Computed values

We ran DFT-HSE06 on a (11-20)-oriented surface of RuIrPd (P3m1) (film thickness 4.1 Å) and found that its electron work function is 4.52 eV. We ran DFT-HSE06 on the point defect As_Si in Ti5GeSi2 (Fmmm) (1 in every 8 substituted) and found that its DOS near E_F (about ±0.4 eV) is 0.716 states/eV per atom. When Zr2RhAu6 (C2/m) is calculated with PET-OMat-S (machine-learned potential), the K_0 is 143 GPa. When Sr2Ni4Mg5Zn (Cmmm) is calculated with DFT-r2SCAN, the ρ is 4.170 g/cc, the ⟨d_NN⟩ is 2.677 angstrom, the lattice parameter a is 5.898 angstrom, the b is 10.06 angstrom, the lattice parameter c is 8.011 angstrom and the average distance between Zn and its 8 nearest neighbours is 2.678 angstrom. We ran DFT-HSE06 on a slab cut parallel to the (001) plane of silver(I) chloride (thickness ≈ 8 Å, Na substituted for the outermost Ag) and found that its conduction band minimum below the vacuum level is 2.15 eV. When the point defect V_Al (q = 0) in ScGa2AlN4 (Amm2) (supercell size: 32 atoms) is calculated with HSE12 (remark: doubtful: the moment doesn't fit the electron count, so bands are partly filled on this k-mesh), the theoretical widest DOS gap near the Fermi level E_F is 1.186 eV, the theoretical gap between the highest occupied and lowest unoccupied levels is 0.000 eV, the total spin moment m_s of the cell is 2 μ_B and the largest atomic spin magnetic moment is 0.694 μ_B. When a two-dimensional (2D) nanosheet of SbSeCl (R-3m) (5L) is calculated with HSE06+D3, the theoretical E_g is 1.47 eV. We ran DFT-r2SCAN on the point defect Fe_Ni in nickel(II) stannate (R3c) (1 in every 8 substituted) (remark: doubtful: the moment doesn't fit the electron count, so bands are partly filled on this k-mesh) and found that its total spin moment m_s of the cell is 2.156 μ_B and its largest atomic spin magnetic moment is 3.731 μ_B. When the point defect V_Pt (q = 0) (site 2 of 2) in RuPt4NiGe4 (Amm2) (relative to the pure elements, supercell of 30 atoms) is calculated with DFT-HSE06 (remark: doubtful: it includes the strain energy of another functional's geometry), the formation energy is 1.59 eV. When the point defect Sb_Sn (site 3 of 3) in TiSn3S4Se4 (Pm) (1 in every 6 substituted) is calculated with DFT (LDA) (remark: doubtful: it includes the strain energy of another functional's geometry), the ΔE_sub is 0.67 eV. We ran vdW-DF2 on the point defect Li_Ag in AgCu5Zn4 (P4/mmm) (1 in every 4 substituted) and found that its DOS near E_F (about ±0.4 eV) is 0.291 states/eV per atom. We ran DFT (LDA) on MgTi5Ni6 (C2/m) and found that its DOS near E_F (about ±0.4 eV) is 1.090 states/eV per atom.